As dangling bond (backed by one Al, one Ga and one In) near the interface of Al<sub>2</sub>O<sub>3</sub> on As-terminated In<sub>0.5</sub>Ga<sub>0.5</sub>As(001), 1.1 Å into the In0.5Ga0.5As from interface 1, the upper As-terminated (001) face of In0.5Ga0.5As against Al2O3, total charge 0, reaction: among the atoms of As• + H2O, a step that breaks O-H and forms As-H
functional: r2SCAN+rVV10
remark: one path at one site in one model; a more direct path may be much lower; may include a change elsewhere in the stack; not checked against measurements
forward activation energy: 0.35 eV

interstitial H in amorphous Ga-Zn oxide (Ga:Zn = 2:1), charge +1, as a hydroxyl whose O is bonded to Ga at 1.85 Å, Ga at 2.09 Å, with the next O 1.62 Å from H
functional: r2SCAN
remark: a learned potential made the glass; this method's wavenumbers just missed their lab check
harmonic ν(O-H): 3237 cm⁻¹
O–H distance: 0.987 Å
Bader charge of H: 0.62 e

bare amorphous Al2O3, reaction Ru(EtCp)2 → Ru(EtCp)* + EtCp* (Ru(EtCp)2 = bis(ethylcyclopentadienyl)ruthenium), 1.11 nm² cell, gas at 10 Pa
functional: transition-state theory on HSE06-D3(BJ)//r2SCAN+rVV10
remark: r2SCAN+rVV10 missed its lab check on sticking probabilities; one patch of a glass that a learned potential made; the saddle covers only part of the step
log10 of the backward rate constant (s⁻¹) at 250 °C: 8.7

MoP (P-6m2), Ru diffusion via vacancies, occupying the Mo lattice site, associated with a missing Mo atom
functional: r2SCAN
remark: a structure wasn't relaxed in its final electronic state
Bader charge of Ru in the lowest-energy configuration: 0.08 e
Ru magnetic moment in the lowest-energy configuration: 0.0 μB
relaxation volume in the lowest-energy state: -4.5 Å^3
shortest Ru-P distance in the lowest-energy state: 2.45 Å
shortest Ru-Mo distance in the lowest-energy state: 3.14 Å